Calculated properties

formula  symmetry  case  functional  remark  result
2H-WS2  P63/mmc  interstitial Ti  DD-RSH-CAM  a lower state may be missing; a less sure level; less sure for a partly filled d or f shell; a charge may not be stable; this method missed its lab check  transition level above valence band (+2/+1) 1.24 eV; transition level below conduction band (+2/+1) 0.38 eV
amorphous oxide with a metal composition of In:Ga:Zn = 1:1:4  -  O atom (bonded to 4 Zn; 3.15 Å from the defect) at an O vacancy holding two H (charge +2; as one H on metal and a hydroxyl; the missing O was bonded to 1 Ga and 2 Zn; nearest metals Ga at 1.8 Å, Zn at 1.9 Å, Zn at 2.9 Å, Ga at 3.3 Å and Zn at 3.4 Å)  r2SCAN  not checked against measurements; a learned potential made the glass; without the cell's charged background, about 0.2 eV higher per unit of positive charge; with the core hole its sign may differ  initial-state O 1s binding-energy shift (relative to its element's mean in the defect-free film) -0.17 eV; initial-state O 1s binding-energy shift (relative to the same atom without the defect) 0.16 eV
decomposition of surface-bound CH2CN to surface-bound CH2 and CN on silicon-terminated TaSi2(10-12)  -  -  harmonic transition-state theory on r2SCAN+rVV10//rev-vdW-DF2  the same calculation in rev-vdW-DF2 missed its lab check on barriers; the surface itself rearranges  log10 of the forward rate constant in s⁻¹ (200 °C) 10.0; log10 of the forward rate constant in s⁻¹ (300 °C) 10.5; log10 of the forward rate constant in s⁻¹ (400 °C) 10.9; log10 of the backward rate constant in s⁻¹ (300 °C, per site at unit coverages) 8.8
electron-impact fragmentation of SnClBr gas into the cation SnCl⁺ and the atomic anion Br⁻  -  -  PBE0-D3(BJ)//ωB97X-D3(BJ)  not checked against measurements  thermochemical threshold energy at 0 K 7.32 eV
an isolated pair of neutral Ga and Sr atoms  -  lowest electronic state found, classical scattering by the repulsive part of the potential, by centre-of-mass energy  scalar-relativistic PBE0  not checked against measurements  momentum-transfer cross section (at 100 eV) 4.32 Å²; momentum-transfer cross section (at 300 eV) 2.58 Å²; momentum-transfer cross section (at 1000 eV) 1.41 Å²; momentum-transfer cross section (at 3000 eV) 0.743 Å²
gas-phase reaction Hf(CH3O)3Cp + SiH3OH → Hf(OSiH3)(CH3O)2Cp + CH3OH  -  second reactant: a molecular model of a lone silanol, in its smallest model; surface modeled: silica  transition-state theory with Eckart tunneling on r2SCAN-D4//ωB97X-D3(BJ)  not checked against measurements; overstated, as the saddle lies below the reactants  log10 of the rate constant in cm³ molecule⁻¹ s⁻¹ (100 °C, high-pressure limit) -11.9; log10 of the rate constant in cm³ molecule⁻¹ s⁻¹ (200 °C, high-pressure limit) -12.8; log10 of the rate constant in cm³ molecule⁻¹ s⁻¹ (300 °C, high-pressure limit) -13.3; log10 of the rate constant in cm³ molecule⁻¹ s⁻¹ (400 °C, high-pressure limit) -13.6
rock salt Al0.83Sc0.17N with Gd on 4.17% of the cation sites  -  stress-free, one quasi-random Al38Sc8Gd2N48 cell  LDA  the same calculation in r2SCAN+rVV10 missed its lab check  energy relative to the wurtzite phase 163.7 meV per formula unit
the transition state in the aqueous oxidation of the Si-H bond of SiH(SiH3)2-H (a cluster model of silicon) by H2O2 with HCl  -  3 further explicit waters, etchant at 1 mol/L, its parts already together, one-step oxidation; at this point: Si-O forms, H-O forms, Si-H breaks, O-O breaks and H transfer  B3LYP-D4/C-PCM  -  Si-H distance (bond to the leaving group) 1.577 Å; magnitude of the imaginary frequency 804 cm-1; Si-O distance (forming bond) 2.936 Å; angle between the forming bond and the bond to the leaving group 11 degrees
fluorinated anatase TiO2(101) surface bearing 10.3 F per nm²  -  reaction TiCl* + F* + SiCl4(g) → TiCl2* + SiFCl3(g) at a top Ti atom (originally bonded to 4 O and 2 F), A = 1.16 nm² per surface cell  r2SCAN+rVV10  not checked against measurements; a state may be metastable  reaction energy of the ligand's uptake -0.16 eV
adsorbed AlCp(CH3CH(CH2)CH3)2 on the Al–Sc-terminated (111) surface of Al3Sc  -  -  rev-vdW-DF2  this method missed its lab check on binding energies  harmonic free energy of adsorption at 10 Pa (200 °C) -0.08 eV; harmonic free energy of adsorption at 10 Pa (300 °C) 0.23 eV; harmonic free energy of adsorption at 10 Pa (400 °C) 0.54 eV
clean Ru(0001)  -  surface Ru atom (bonded to 9 Ru, and to Cl of the adsorbate; level with the adsorbate-free surface's top heavy atom; one of 7 alike) beside the adsorbed product of the step MoOCl4 → MoOCl3* + Cl*, at a coverage of 0.99/nm²  r2SCAN ΔSCF on r2SCAN+rVV10 geometries  its lab check passed, but had no case like this; the product may have lower forms  core-level Ru 3d5/2 binding energy (from the Fermi level, calibrated to one measured line) 279.69 eV; core-level Ru 3d5/2 binding-energy shift (relative to the substrate's own line) -0.30 eV; initial-state part of the Ru 3d5/2 shift (relative to the substrate's own line) -0.25 eV; final-state (screening) part of the Ru 3d5/2 shift (relative to the substrate's own line) -0.05 eV
surface step W(CH3)* + H* → W* + CH4* on the W(110) surface  -  -  rev-vdW-DF2  this method missed its lab check; only an estimate, as no saddle converged  activation barrier from the separately adsorbed reactants 0.82 eV